Task: estimate the r²SCAN result for Zr2C [R-3m].
Answer: reflectivity for light of wavelength 450 nm 34 %, reflectivity for light of wavelength 550 nm 43 %, reflectivity for light of wavelength 633 nm 45 % and reflectivity for light of wavelength 650 nm 46 %

Task: estimate the r²SCAN result for Sc4ZrAl5 [P4/mmm].
Answer: reflectivity for light of wavelength 450 nm 55 %, reflectivity for light of wavelength 550 nm 60 %, reflectivity for light of wavelength 633 nm 61 % and reflectivity for light of wavelength 650 nm 61 %

Task: estimate the r²SCAN result for V2W5Mo5 [C2/m].
Answer: reflectivity for light of wavelength 450 nm 56 %, reflectivity for light of wavelength 550 nm 56 %, reflectivity for light of wavelength 633 nm 59 % and reflectivity for light of wavelength 650 nm 59 %

Task: estimate the r²SCAN result for Pt7InAs2 [I4/mmm].
Answer: reflectivity for light of wavelength 450 nm 56 %, reflectivity for light of wavelength 550 nm 59 %, reflectivity for light of wavelength 633 nm 61 % and reflectivity for light of wavelength 650 nm 62 %

Task: estimate the r²SCAN result for Sr5LaAg6 [Immm].
Answer: reflectivity for light of wavelength 450 nm 44 %, reflectivity for light of wavelength 550 nm 35 %, reflectivity for light of wavelength 633 nm 44 % and reflectivity for light of wavelength 650 nm 43 %

Task: estimate the r²SCAN result for Sc3RuC4 [Immm].
Answer: reflectivity for light of wavelength 450 nm 43 %, reflectivity for light of wavelength 550 nm 43 %, reflectivity for light of wavelength 633 nm 46 % and reflectivity for light of wavelength 650 nm 47 %

Q: What does r²SCAN give for VMoP [Pnma]?
A: The reflectivity for light of wavelength 450 nm is 57 %, the reflectivity for light of wavelength 550 nm is 62 %, the reflectivity for light of wavelength 633 nm is 64 % and the reflectivity for light of wavelength 650 nm is 64 %.

Task: estimate the r²SCAN+rVV10 result for RuIBr2 [Amm2].
Answer: reflectivity for light of wavelength 450 nm 32 %, reflectivity for light of wavelength 550 nm 29 %, reflectivity for light of wavelength 633 nm 30 % and reflectivity for light of wavelength 650 nm 30 %